| compound | space group | functional | remark | magnetic moment [μ_B/atom] |
|---|---|---|---|---|
| GaSnSbSe5 | No. 2 | r2SCAN+rVV10 | - | 0.00 |
| TiCO3 | No. 147 | r2SCAN+U+rVV10 | - | 0.00 |
| Ga2SiS5 | No. 7 | r2SCAN+rVV10 | - | 0.00 |
| SrCaCl4F16 | P422 | r2SCAN+rVV10 | - | 0.00 |
| CoRhBi | No. 119 | vdW-DF-cx | - | 0.00 |
| TaW2Mn4B4 | No. 139 | PBEsol | the magnetic order is undecided | 0.00 |
| BiPO4 | No. 157 | r2SCAN | - | 0.00 |
| MnFeRu2Al2 | No. 123 | r2SCAN | - | 0.00 |
| NbMn2Co3B3 | No. 51 | r2SCAN | - | 1.01 |
| Cs3SrPtBi | No. 31 | r2SCAN+rVV10 | - | 0.00 |
| Cu2MnTiO6 | No. 164 | r2SCAN+U | the magnetic order is undecided | 0.18 |
| Ti9Sn2Si2C6 | No. 166 | r2SCAN | - | 0.00 |
| NiAuB | No. 164 | r2SCAN | - | 0.00 |
| BaCa2O3 | No. 12 | r2SCAN | - | 0.00 |
| Co4NiIr5 | No. 38 | r2SCAN | - | 1.19 |
| Ca4RuO6 | R-3c | r2SCAN | - | 0.00 |